DFT-HSE06 gives polar orthorhombic (Pca21) HfO₂ with Nb on 6.25% of the cation sites and N on 3.12% of the anion sites (unstressed, disorder represented by a single Hf₃₀Nb₂O₆₂N₂ quasirandom cell) a mean static permittivity (at fixed strain) of 22.3, a static permittivity along the long axis a (at fixed strain) of 18.9, a static permittivity along b (at fixed strain) of 24.1 and a static permittivity along the polar axis c (at fixed strain) of 23.8. r²SCAN+rVV10 with PBEsol's Born charges and ε∞ gives the 16-formula-unit anatase TiO₂ supercell with 1 Te substituted for Ti (stress-free, space group C2, the ideal anatase cell's axes a ≤ b, single domain at 0 K and fixed strain) (remark: this method missed its lab check; functionals give different space groups; the gap is narrow, which makes responses unsure) a mean static permittivity of 65.0, a static permittivity along a of 76.7, a static permittivity along b of 76.7 and a static permittivity along c of 41.6. r²SCAN+rVV10 predicts that polar orthorhombic (Pca21) HfO2 with La on 12.5% of the cation sites, Ce on 6.25% of the cation sites and compensating vacancies on 3.12% of the O sites (stress-free, one quasi-random Hf26La4Ce2O62 cell) (remark: the polar phase is strongly distorted) has a mean static permittivity (at fixed strain) of 24.8, a static permittivity along the long axis a (at fixed strain) of 22.2, a static permittivity along b (at fixed strain) of 25.6 and a static permittivity along the polar axis c (at fixed strain) of 26.6. DFT-r2SCAN gives P21/c ZrO₂ co-doped with 12.5% Gd and 6.25% Ge on the cation sublattice, charge-compensated by vacancies on 3.12% of O sites (unstressed, disorder represented by a single Zr₂₆Gd₄Ge₂O₆₂ quasirandom cell) a mean static permittivity (at fixed strain) of 19.6, a lowest principal static permittivity (at fixed strain) of 17.1, a middle principal static permittivity (at fixed strain) of 20.1 and a highest principal static permittivity (at fixed strain) of 21.8. DFT-PBEsol predicts that Al-doped m-ZrO₂ (space group P21/c), 6.25 cat.% Al, with 1.56% compensating and 1.56% uncompensated vacancies on the O sites (unstressed, disorder represented by a single Zr₃₀Al₂O₆₂ quasirandom cell) (remark: not checked against measurements) has a mean static permittivity (at fixed strain) of 19.9, a mean optical permittivity of 5.46, a lowest principal static permittivity (at fixed strain) of 16.5, a middle principal static permittivity (at fixed strain) of 20.5 and a highest principal static permittivity (at fixed strain) of 22.7. DFT-PBEsol predicts that monoclinic (P21/c) Hf0.5Zr0.5O2 (clamped to the polar phase's (111) plane at +1% biaxial strain, in its own lowest orientation, one quasi-random Hf16Zr16O64 cell) (remark: not checked against measurements) has a mean static permittivity (at fixed strain) of 20.6, a static permittivity normal to the film (at fixed strain, with its long axis at about 55° to the film's normal, its twofold axis at about 55° to the film's normal and the normal within its obtuse angle) of 21.7, a mean optical permittivity of 5.33, a lowest principal static permittivity (at fixed strain) of 17.5, a middle principal static permittivity (at fixed strain) of 21.4 and a highest principal static permittivity (at fixed strain) of 22.7. DFT-r2SCAN gives tetragonal (P42/nmc) Hf0.5Zr0.5O2 with Al on 6.25% of the cation sites and compensating vacancies on 1.56% of the O sites (clamped to the polar phase's (111) plane at +2% biaxial strain, in its own lowest orientation, one quasi-random Hf15Zr15Al2O63 cell) (remark: the same calculation in r2SCAN+rVV10 missed its lab check; the tetragonal cell is distorted, and is tetragonal only on average) a mean static permittivity (at fixed strain) of 40.0, a static permittivity normal to the film (at fixed strain, with its fourfold axis at about 55° to the film's normal) of 35.8, a lowest principal static permittivity (at fixed strain) of 18.4, a middle principal static permittivity (at fixed strain) of 41.3 and a highest principal static permittivity (at fixed strain) of 60.2. DFT-r2SCAN predicts that aluminum and niobium co-doped Hf₀.₅Zr₀.₅O₂, monoclinic P21/c polymorph, 12.5% and 12.5% of cation sites respectively (unstressed, disorder represented by a single Hf₁₂Zr₁₂Al₄Nb₄O₆₄ quasirandom cell) has a mean static permittivity (at fixed strain) of 20.5, a lowest principal static permittivity (at fixed strain) of 17.1, a middle principal static permittivity (at fixed strain) of 21.2 and a highest principal static permittivity (at fixed strain) of 23.2. DFT-r2SCAN predicts that the tetragonal (P42/nmc) phase of HfO₂ doped with Al on 6.25% of cation sites, with 1.56% of the O sites vacant for charge compensation (epitaxial constraint: polar phase (111), biaxial strain 0%, orientation of lowest energy for this phase, 1 SQS, Hf₃₀Al₂O₆₃) (remark: the same calculation in r2SCAN+rVV10 missed its lab check; the tetragonal cell is distorted, and is tetragonal only on average) has a mean static permittivity (at fixed strain) of 29.5, a static permittivity normal to the film (at fixed strain, with its fourfold axis at about 55° to the film's normal) of 30.0, a lowest principal static permittivity (at fixed strain) of 20.8, a middle principal static permittivity (at fixed strain) of 31.6 and a highest principal static permittivity (at fixed strain) of 36.0. r²SCAN+rVV10 gives polar orthorhombic (Pca21) Hf0.5Zr0.5O2 with Y on 3.12% of the cation sites, Gd on 3.12% of the cation sites and compensating vacancies on 1.56% of the O sites (stress-free, one quasi-random Hf15Zr15YGdO63 cell) a mean static permittivity (at fixed strain) of 22.9, a static permittivity along the long axis a (at fixed strain) of 20.0, a static permittivity along b (at fixed strain) of 24.1 and a static permittivity along the polar axis c (at fixed strain) of 24.8. DFT-PBEsol gives the tetragonal (P42/nmc) phase of HfO₂ doped with Ba on 3.12% of cation sites, with 1.56% of the O sites vacant for charge compensation (epitaxial constraint: polar phase (001), biaxial strain +2%, orientation of lowest energy for this phase, 1 SQS, Hf₃₁BaO₆₃) (remark: the same calculation in r2SCAN+rVV10 missed its lab check; the tetragonal cell is distorted, and is tetragonal only on average) a mean static permittivity (at fixed strain) of 38.7, a static permittivity normal to the film (at fixed strain, with its fourfold axis in the film's plane) of 35.4, a lowest principal static permittivity (at fixed strain) of 25.3, a middle principal static permittivity (at fixed strain) of 32.3 and a highest principal static permittivity (at fixed strain) of 58.7. r²SCAN+rVV10 gives (La,Si):ZrO₂, tetragonal P42/nmc, 12.5% La plus 6.25% Si cation-site substitution with compensating vacancies on 3.12% of O sites (unstressed, disorder represented by a single Zr₂₆La₄Si₂O₆₂ quasirandom cell) (remark: this method missed its lab check; the tetragonal cell is distorted, and is tetragonal only on average) a mean static permittivity (at fixed strain) of 27.5, a lowest principal static permittivity (at fixed strain) of 25.4, a middle principal static permittivity (at fixed strain) of 27.2 and a highest principal static permittivity (at fixed strain) of 29.9.